At the r²SCAN+D4 level, a neutral O monovacancy (site 3 of 5) in B3Cd5ClO9 (Cm, No. 8) (36-atom supercell, referenced to the pure elements) (remark: doubtful: it includes the strain energy of another functional's geometry) shows a formation enthalpy of 5.06 eV.

At the DFT-PBEsol level, Ti at the Cr position in CrZnZr2 (P4/mmm, No. 123) (1 out of 8) shows a substitution energy of -0.24 eV.

According to hybrid DFT (HSE06), Ag6NbTaTe8 (P-4m2, No. 115) has a calculated max. energy gap near EF of 1.825 eV and a calculated HOMO-LUMO energy gap ΔEHL of 1.825 eV.

According to HISS, Mo at the Pd position in B2 AlPd (Pm-3m, No. 221) (1 out of 16) has a density of states within about 0.4 eV of the Fermi energy of 0.277 states/eV per atom.